DFT results

crystal & symmetry & system & functional & remark & result \\
\hline
W$_2$N & I4$_1$/amd, #141 & unsupported Ø 0.8 nm nanowire with [100] axial orientation, made, modeled as a periodic W$_{12}$N$_6$ cell of 18 atoms & PBEsol on rescaled r²SCAN geometries & not checked against measurements; partly reconstructed from the ideal cut & per-atom excess energy E$_{exc}$ vs. bulk (0 K) 0.962 eV per atom; excess energy normalized by the nominal surface area at 0 K 2.58 J m⁻² \\
Ti & P6$_3$/mmc, #194 & unsupported (0001) film with a thickness of 1.16 nm, made, 5-layer slab & PBEsol on rescaled r²SCAN geometries & not checked against measurements & per-atom excess energy E$_{exc}$ vs. bulk (0 K) 0.393 eV per atom; excess energy normalized by the nominal surface area at 0 K 2.16 J m⁻² \\
Co & Fm$\bar{3}$m, #225 & unsupported Ø 0.83 nm nanowire with [111] axial orientation, made, 31 atoms per unit cell & DFT-PBEsol & not checked against measurements & per-atom excess energy E$_{exc}$ vs. bulk (0 K) 0.978 eV per atom; excess energy normalized by the nominal surface area at 0 K 3.12 J m⁻² \\
Al3Sc & Pm-3m & free-standing 2.53 nm diameter [100] nanowire, 120 atoms per repeat, as Al90Sc30 & RPBE on rescaled r²SCAN geometries & not checked against measurements & per-atom excess energy E$_{exc}$ vs. bulk (0 K) 0.234 eV per atom; excess energy normalized by the nominal surface area at 0 K 1.35 J m⁻² \\
Pt2Al3 & P-3m1 & free-standing 1.03 nm diameter [10-10] nanowire, 38 atoms per repeat, as Al22Pt16 & PBEsol on rescaled r²SCAN geometries & not checked against measurements & energy per atom relative to the bulk crystal at 0 K (excess atoms referenced to Pt metal) 0.693 eV per atom; E$_{excess}$/A$_{nominal}$ at 0 K (surplus atoms vs. metallic Pt) 1.80 J m⁻² \\
AlNi & Pm$\bar{3}$m, #221 & unsupported Ø 2.33 nm nanowire with [100] axial orientation, made, modeled as a periodic Al$_{52}$Ni$_{52}$ cell of 104 atoms & PBEsol on rescaled r²SCAN geometries & not checked against measurements & per-atom excess energy E$_{exc}$ vs. bulk (0 K) 0.286 eV per atom; excess energy normalized by the nominal surface area at 0 K 2.27 J m⁻² \\
HfN & Fm$\bar{3}$m, #225 & unsupported (111) film with a thickness of 1.69 nm, made, atomic layers: 13, termination: Hf on both faces & PBEsol on rescaled r²SCAN geometries & not checked against measurements & energy per atom relative to the bulk crystal at 0 K (excess atoms referenced to Hf metal) 0.177 eV per atom; E$_{excess}$/A$_{nominal}$ at 0 K (surplus atoms vs. metallic Hf) 2.12 J m⁻² \\
Re & P6$_3$/mmc, #194 & unsupported (10$\bar{1}$1) film with a thickness of 0.63 nm, made, 6-atomic-layer slab, Re-terminated on both sides with an unrelaxed first interlayer spacing of 0.35 Å & DFT-r2SCAN & not checked against measurements & per-atom excess energy E$_{exc}$ vs. bulk (0 K) 1.037 eV per atom; excess energy normalized by the nominal surface area at 0 K 3.57 J m⁻² \\
HfSi$_2$ & Cmcm, #63 & unsupported (110) film with a thickness of 0.83 nm, made, 14 atomic layers, symmetric Si termination, as-cut d$_{12}$ = 0.38 Å to the subsurface Si layer & RPBE on rescaled r²SCAN geometries & not checked against measurements & excess energy with respect to bulk at 0 K with diamond-cubic silicon as the reference for surplus atoms 0.358 eV per atom; surface energy per nominal area at 0 K (excess atoms referenced to diamond-cubic Si) 1.44 J m⁻² \\
TaAs & I4$_1$md, #109 & unsupported (001) film with a thickness of 2.34 nm, made, asymmetric slab of 16 atomic layers, Ta-terminated top surface & RPBE on rescaled r²SCAN geometries & not checked against measurements; the relaxation wasn't fully converged & per-atom excess energy E$_{exc}$ vs. bulk (0 K) 0.180 eV per atom; excess energy normalized by the nominal surface area at 0 K 1.91 J m⁻² \\
TaN & Fm$\bar{3}$m, #225 & unsupported Ø 0.42 nm nanowire with [111] axial orientation, made, modeled as a periodic Ta$_5$N$_5$ cell of 10 atoms & PBEsol on rescaled r²SCAN geometries & not checked against measurements & per-atom excess energy E$_{exc}$ vs. bulk (0 K) 1.767 eV per atom; excess energy normalized by the nominal surface area at 0 K 2.83 J m⁻² \\
Al$_3$Cu$_2$ & P$\bar{3}$m1, #164 & unsupported Ø 0.74 nm nanowire with [10$\bar{1}$0] axial orientation, made, modeled as a periodic Al$_{13}$Cu$_8$ cell of 21 atoms & DFT-r2SCAN & not checked against measurements; partly reconstructed from the ideal cut & energy per atom relative to the bulk crystal at 0 K (excess atoms referenced to Al metal) 0.666 eV per atom; E$_{excess}$/A$_{nominal}$ at 0 K (surplus atoms vs. metallic Al) 1.36 J m⁻² \\
Ni$_2$Si & Pnma, #62 & unsupported Ø 1.05 nm nanowire with [010] axial orientation, made, modeled as a periodic Ni$_{20}$Si$_{10}$ cell of 30 atoms & PBEsol on rescaled r²SCAN geometries & not checked against measurements & per-atom excess energy E$_{exc}$ vs. bulk (0 K) 0.633 eV per atom; excess energy normalized by the nominal surface area at 0 K 2.50 J m⁻² \\